First-principles data

Crystal & Symmetry & System & Functional & Result \\
\hline
VIrCoGa & #216 & - & SevenNet-l3i5 (machine-learned potential) & volume 13.2 Å³/atom \\
IrCo$_{5}$Ni$_{4}$ & #156 & - & r2SCAN & density of states within about 0.2 eV of the Fermi level 0.834 states/eV per atom; spin polarisation near the Fermi level -58.10 %; largest spin moment on one atom 1.970 μB \\
WTiIr$_{2}$O$_{8}$ & #35 & (100)-plane biaxial strain: +1% & r2SCAN & mean in-plane stress, positive in tension 5.364 GPa \\
V$_{2}$Pt$_{3}$S$_{4}$Se$_{6}$ & #156 & (0001)-plane biaxial strain: +1.5% & r2SCAN+D3(BJ) & lattice constant a 3.637 Å; lattice constant c 26.26 Å; density 7.117 g/cm³; mean distance to the nearest neighbour 2.464 Å; shortest distance from Pt to its first shell of neighbours 2.418 Å; longest distance from Pt to its first shell of neighbours 2.496 Å \\
Ga3AlP2SbAs & P1 & at 1 GPa & HSE06 & lattice constant a 7.672 Å; lattice constant b 7.683 Å; lattice constant c 7.987 Å; density 4.538 g/cm³; mean distance to the nearest neighbour 2.400 Å; shortest distance from P to its first shell of neighbours 2.347 Å \\
Hf$_{2}$IrGe$_{2}$ & #127 & - & BEEF-vdW & density of states within about 0.2 eV of the Fermi level 0.454 states/eV per atom \\
BaCa$_{2}$Ag$_{3}$O$_{6}$ & #12 & cell parameters taken from BaSr$_{2}$Ag$_{3}$O$_{6}$ & HSE06 & computed band gap 0.00 eV \\
Sr$_{2}$Mn$_{3}$Bi$_{2}$O$_{2}$ & #139 & FM ordering & SOGGA11 & density of states within about 0.4 eV of the Fermi level 0.555 states/eV per atom; spin polarisation near the Fermi level -7.78 %; largest spin moment on one atom 3.812 μB \\